Computed values

| Formula | Space group | Case | Method | Remark | Result | expt. |
|---|---|---|---|---|---|---|
| zinc-blende beryllium sulphide | F4̄3m, No. 216 | +1.5% biaxial strain in the (111) plane, other dimensions held | optPBE-vdW | - | calculated bandgap energy 3.33 eV | unstrained BeS (F-43m): band gap 5.5 eV |
| Ga₁₀NiLa₂ | I4/mmm, No. 139 | +1% biaxial strain in the (100) plane | DFT (PBEsol) | - | electronic density of states near the Fermi level (within about 0.4 eV) 0.278 states/eV per atom; direction-averaged in-plane stress σip (positive for tension) 1.020 GPa | - |
| zinc-blende CdSe | F-43m | +2.25% uniaxial strain along [111] | DD-RSH-CAM | - | calculated minimum vertical band gap 1.476 eV | unstrained CdSe (zincblende, F-43m): band gap 1.7 eV (300 K) |
| SnMnAgTlCl₆ | R3, No. 146 | - | MS2 | doubtful: it includes the strain energy of another functional's geometry | ΔHf -0.93 eV/atom | - |
| RbAg2AuS2 | C2/c | - | r²SCANh | - | calculated bandgap energy 2.74 eV | - |
| V₆GePb | Pm3̄, No. 200 | at 6 GPa | AM05 | - | mean atomic volume 13.7 Å³ per atom | - |
| NbZr₄CN₄ | R3m, No. 160 | +1.2% biaxial strain in the (0001) plane | DFT (PBEsol) | - | calculated bandgap energy 0.00 eV | - |
| Pb2ScBiO6 | Fm-3m | - | HSE06 hybrid DFT | - | calculated minimum vertical band gap 3.576 eV; orientationally averaged effective hole mass (harmonic average) 0.640 m₀ | - |